Computed values

r2SCAN meta-GGA gives a neutral vacant Ga site in rhombohedral GaNi₂GeO₆ (R3) (40-atom simulation cell) a D(E) averaged from about 0.4 eV below to about 0.4 eV above EF of 0.135 states/eV per atom, a spin polarization near EF of 80.23 %, a total magnetic moment per cell of 9 μB and a largest local spin magnetic moment μ_spin of 1.478 μB. HSE06 hybrid DFT predicts that a neutral Cu vacancy (10-fold site) in MgCuAs (P3m1) (54-atom cell) (remark: doubtful: the average over energy may be far from the value at the Fermi level itself, and can even change the other way) has a D(E) averaged from about 0.4 eV below to about 0.4 eV above EF of 0.052 states/eV per atom.